Calculated properties

HSE06-D3//r2SCAN+rVV10 predicts that atomic H adsorbed on Si(100)-(2×1), with one OH and one H on each dimer, and every OH on the same side of the row (areal density of adsorbates: 0.85 nm⁻²) (remark: not checked against measurements; a bond of the surface opens) has an adsorption energy (negative if bound) of -1.22 eV and an adsorption energy referenced to half a gas-phase H2 molecule of 1.05 eV.
r2SCAN+rVV10 gives hydroxylated monoclinic HfO2(-111) (2.3 terminal OH and 2.3 bridging OH per nm²) with adsorbed SiH2 (molecular adsorbate, areal density 0.76 nm⁻²) (remark: not checked against measurements) an adsorption energy (negative if bound) of -2.65 eV.
ωB97M-V//r2SCAN+rVV10 predicts that TiF4 adsorbed on bare monoclinic ZrO2(-111) (coverage 0.75 per nm², intact) (remark: not checked against measurements) has an adsorption energy (negative if bound) of -3.01 eV.
ωB97M-V//r2SCAN+rVV10 gives SiCl4 adsorbed on the fluorinated wurtzite ZnO(10-10) surface with a surface F density of 11.9 nm⁻² (molecular adsorbate, areal density 0.75 nm⁻²) (remark: not checked against measurements; the surface is metastable, as it has a lower form; at best metastable, as a reacted form is lower in r2SCAN+rVV10) an adsorption energy (negative if bound) of -0.53 eV.
optB88-vdW//rev-vdW-DF2 predicts that F(ads) on Mo(110) predosed with B to 23.2 atoms per nm² (lateral cell area: 1.12 nm²) (remark: the same calculation in rev-vdW-DF2 missed its lab check on clean surfaces) has an adsorption energy E_ads (negative = bound) of -5.02 eV and a shift in adsorption energy vs. the clean surface (positive if weaker) of 0.15 eV.
RPBE//rev-vdW-DF2 predicts that SiI2 on CsCl-structured RuSi(110), mixed Ru/Si termination (remark: the same calculation in rev-vdW-DF2 missed its lab check; some starts fell apart, so it may be short-lived) has an adsorption energy E_ads (negative = bound) of -1.45 eV and a formation energy taking HI(g), SiH4(g) and H2(g) as reference states of -1.48 eV.
r2SCAN+rVV10 gives SiH2(NMe2)2 adsorbed on Ru(0001), with a quarter layer of O in hcp hollows (2×2) (coverage 0.99 per nm², intact) (remark: not checked against measurements; at best metastable, as a reacted form is lower in r2SCAN+rVV10; a bond of the surface opens) an adsorption energy (negative if bound) of -2.87 eV.
RPBE-D3//r2SCAN+rVV10 gives octafluorocyclobutane adsorbed on α-cristobalite SiO2(101) with 4.9 single silanols per nm² (molecular adsorbate, areal density 0.61 nm⁻²) (remark: the same calculation in r2SCAN+rVV10 missed its lab check) an adsorption energy (negative if bound) of -0.22 eV.